First-principles data

Calculations on melilite-type Y$_{2}$Be$_{2}$SiO$_{7}$ with r2SCAN yield an electric field gradient V$_{zz}$ at Y of -12.3 ×10²¹ V/m², a η$_{Q}$(Y) of 0.16, an electric field gradient V$_{zz}$ at Be of -0.44 ×10²¹ V/m², a η$_{Q}$(Be) of 0.61, a Be quadrupolar coupling constant C$_{Q}$ (absolute value) of 0.559 MHz and a highest-frequency Be NQR line of 0.296 MHz.
With r2SCAN, we obtain for hexagonal FeWN$_{2}$ (P6$_{3}$/mmc) an electric field gradient V$_{zz}$ at Fe of -1.64 ×10²¹ V/m², a η$_{Q}$(Fe) of 0.00, an electric field gradient V$_{zz}$ at W of -3.88 ×10²¹ V/m², a η$_{Q}$(W) of 0.00, an electric field gradient V$_{zz}$ at N of -0.46 ×10²¹ V/m² and a η$_{Q}$(N) of 0.00.
With r2SCAN, we obtain for Y4HfN5 (I4) an electric field gradient V$_{zz}$ at Y of 4.09 ×10²¹ V/m², a η$_{Q}$(Y) of 0.20, an electric field gradient V$_{zz}$ at Hf of 22.8 ×10²¹ V/m², a η$_{Q}$(Hf) of 0.00, a Hf quadrupolar coupling constant C$_{Q}$ (absolute value) of 1855 MHz and a highest-frequency Hf NQR line of 398 MHz.
Calculations on monoclinic Na$_{2}$H$_{2}$P$_{2}$O$_{7}$·6H$_{2}$O (C2/c) with r²SCAN+rVV10 yield an electric field gradient V$_{zz}$ at Na of 0.32 ×10²¹ V/m², a η$_{Q}$(Na) of 0.37, a Na quadrupolar coupling constant C$_{Q}$ (absolute value) of 0.803 MHz, a highest-frequency Na NQR line of 0.410 MHz, an electric field gradient V$_{zz}$ at P of 5.54 ×10²¹ V/m² and a η$_{Q}$(P) of 0.92.
With r2SCAN, we obtain for orthorhombic HfZrCo$_{2}$Zn (Imm2) an electric field gradient V$_{zz}$ at Zn of 8.30 ×10²¹ V/m², a η$_{Q}$(Zn) of 0.74, a Zn quadrupolar coupling constant C$_{Q}$ (absolute value) of 24.5 MHz and a highest-frequency Zn NQR line of 6.77 MHz.
With r2SCAN, we obtain for tetragonal LiBaNb$_{2}$O$_{6}$F (I$\bar{4}$m2) an electric field gradient V$_{zz}$ at Li of 0.21 ×10²¹ V/m², a η$_{Q}$(Li) of 0.00, a Li quadrupolar coupling constant C$_{Q}$ (absolute value) of 0.199 MHz, a highest-frequency Li NQR line of 0.099 MHz, an electric field gradient V$_{zz}$ at Ba of -4.61 ×10²¹ V/m² and a η$_{Q}$(Ba) of 0.00.
Calculations on hexagonal LaPtP (P6$_{3}$/mmc) with r2SCAN yield an electric field gradient V$_{zz}$ at La of -3.33 ×10²¹ V/m², a η$_{Q}$(La) of 0.00, a La quadrupolar coupling constant C$_{Q}$ (absolute value) of 16.6 MHz, a highest-frequency La NQR line of 3.55 MHz, an electric field gradient V$_{zz}$ at P of -5.29 ×10²¹ V/m² and a η$_{Q}$(P) of 0.00.
With r²SCAN+rVV10, we obtain for triclinic CuC$_{10}$O$_{2}$N$_{2}$H$_{8}$S$_{2}$ (P$\bar{1}$) an electric field gradient V$_{zz}$ at S of 18.8 ×10²¹ V/m², a η$_{Q}$(S) of 0.12, a S quadrupolar coupling constant C$_{Q}$ (absolute value) of 31.6 MHz and a highest-frequency S NQR line of 15.8 MHz.
With r²SCAN+rVV10, we obtain for tetragonal CuK₄RbO₂Se (P4/mmm) an electric field gradient V$_{zz}$ at O of 5.30 ×10²¹ V/m², a η$_{Q}$(O) of 0.00, an O quadrupolar coupling constant C$_{Q}$ (absolute value) of 3.28 MHz, a highest-frequency O NQR line of 0.985 MHz, an electric field gradient V$_{zz}$ at Se of 2.32 ×10²¹ V/m² and a η$_{Q}$(Se) of 0.00.
With r²SCAN+rVV10, we obtain for AgIrTe4 (P2/m) an electric field gradient V$_{zz}$ at Ag of 10.1 ×10²¹ V/m² and a η$_{Q}$(Ag) of 0.20.
With r2SCAN, we obtain for LaCu2Au4 (I4/mmm) an electric field gradient V$_{zz}$ at Cu of 0.19 ×10²¹ V/m², a η$_{Q}$(Cu) of 0.00, a Cu quadrupolar coupling constant C$_{Q}$ (absolute value) of 1.03 MHz and a highest-frequency Cu NQR line of 0.513 MHz.
Calculations on tetragonal Li$_{2}$BaSnTe$_{4}$ (I$\bar{4}$2m) with r²SCAN+rVV10 yield an electric field gradient V$_{zz}$ at Li of 0.155 ×10²¹ V/m², a η$_{Q}$(Li) of 0.00, a Li quadrupolar coupling constant C$_{Q}$ (absolute value) of 0.150 MHz, a highest-frequency Li NQR line of 0.075 MHz, an electric field gradient V$_{zz}$ at Ba of -0.85 ×10²¹ V/m² and a η$_{Q}$(Ba) of 0.00.